Computed values

a free-standing (011) film of 8 cation layers cut from polar orthorhombic (Pca21) HfO2, polar axis c, with 1 × (OH⁻ added on the positive face and H⁺ added on the negative face) per 37 Å² cell by one-shot HSE06 on r2SCAN+rVV10 orbitals and geometries (remark: this method missed its lab check; sensitive to the arrangement of H; the k-mesh can miss a band edge) → depth of the bulk valence band maximum below the vacuum level of the positive polar face 8.25 eV, bulk-based ionization potential (IP) of the negative polar face 6.93 eV
freestanding Hf0.5Zr0.5O2 membrane with (111) faces and 5 cation layers, derived from the monoclinic P21/c polymorph, ordering: alternating Hf/Zr planes, cell: 2×1, adsorbates: none by one-shot HSE06 on r2SCAN+rVV10 orbitals and geometries (remark: not checked against measurements; the k-mesh can miss a band edge) → ionisation energy I (mean of top and bottom faces) 7.88 eV, mean of the top- and bottom-surface EAs 2.41 eV, calculated energy gap (counting any surface states) 5.47 eV
freestanding ZrO2 membrane with (011) faces and 8 cation layers, derived from the monoclinic P21/c polymorph, under -1.5% biaxial strain, clean surfaces by r2SCAN+rVV10 (remark: the same calculation in HSE06 missed its lab check; the k-mesh can miss a band edge) → bulk-referenced ionization potential (average of the two surfaces) 7.27 eV